amorphous InGaZnO4, O atom (bonded to 2 In and 2 Zn; 3.58 Å from the defect) at an O vacancy (charge 0; the missing O was bonded to 2 Ga and 2 Zn; nearest metals Ga at 1.4 Å, Zn at 1.6 Å, Zn at 2.3 Å, Ga at 2.4 Å and Zn at 3.5 Å); HSE06 on r2SCAN geometries (remark: such values missed their lab check; a learned potential made the glass; the sign means little, as η is near 1); quadrupole coupling C_Q of ¹⁷O: -0.97 MHz
a-InGaZnO (In:Ga:Zn = 10:1:1), O atom (bonded to 3 In; 3.19 Å from the defect) at an O vacancy (charge 0; the missing O was bonded to 2 In and 1 Zn; nearest metals In at 1.7 Å, In at 1.9 Å, Zn at 2.1 Å, In at 3.4 Å and In at 3.5 Å); HSE06 on r2SCAN geometries (remark: such values missed their lab check; a learned potential made the glass; it may ionize in a larger cell); quadrupole coupling C_Q of ¹⁷O: -3.82 MHz
a-InGaZnO (In:Ga:Zn = 2:2:1), O atom (bonded to 3 In at 2.04 to 2.13 Å), pristine, quenched model 4; HSE06 on r2SCAN geometries (remark: such values missed their lab check; a learned potential made the glass); quadrupole coupling C_Q of ¹⁷O: 4.12 MHz
a-InGaZnO (In:Ga:Zn = 1:3:2), O atom (bonded to 1 In, 2 Ga and 1 Zn; 2.45 Å from the defect) at interstitial H (charge +1; as a hydroxyl; nearest metals Zn at 2.4 Å, Zn at 2.5 Å, In at 2.6 Å, Ga at 2.6 Å and In at 2.7 Å); r²SCAN (remark: such values missed their lab check; a learned potential made the glass); quadrupole coupling C_Q of ¹⁷O: -1.18 MHz; field-gradient asymmetry η: 0.35
amorphous In-Ga oxide (In:Ga = 3:1), O atom (bonded to 2 In and 2 Ga; 3.43 Å from the defect) at interstitial H (charge -1; as a hydroxyl; nearest metals In at 2.6 Å, In at 2.7 Å, In at 2.8 Å, In at 2.9 Å and In at 3.1 Å); LAK on r2SCAN geometries (remark: such values missed their lab check; a learned potential made the glass; it may ionize in a larger cell; metals trap two of the electrons, and in HSE06 such forms are almost never as stable as charge +1); quadrupole coupling C_Q of ¹⁷O: 2.87 MHz
amorphous Ga-Zn oxide (Ga:Zn = 2:1), O atom (bonded to 3 Ga; 3.77 Å from the defect) at interstitial H (charge +1; as a hydroxyl; nearest metals Ga at 2.4 Å, Ga at 2.5 Å, Zn at 2.8 Å, Zn at 2.9 Å and Zn at 3.3 Å); LAK on r2SCAN geometries (remark: such values missed their lab check; a learned potential made the glass; includes a lasting rearrangement of the glass); quadrupole coupling C_Q of ¹⁷O: 5.73 MHz
a-In-Zn-O (cation ratio In:Zn = 1:1), O atom (bonded to 1 In and 3 Zn at 1.98 to 2.15 Å), pristine, quenched model 2; r2SCAN with semicore states (remark: such values missed their lab check; a learned potential made the glass); quadrupole coupling C_Q of ¹⁷O: 1.94 MHz
a-InGaZnO (In:Ga:Zn = 3:1:2), O atom (bonded to 3 In; to 3 In and 1 Zn without the defect; 2.29 Å from the defect) at an O vacancy holding two H (charge +2; as one H on metal and a hydroxyl; the missing O was bonded to 2 In and 1 Ga; nearest metals Ga at 1.8 Å, In at 2.2 Å, In at 2.4 Å, Ga at 3.4 Å and Zn at 3.5 Å); HSE06 on r2SCAN geometries (remark: such values missed their lab check; a learned potential made the glass); quadrupole coupling C_Q of ¹⁷O: 5.65 MHz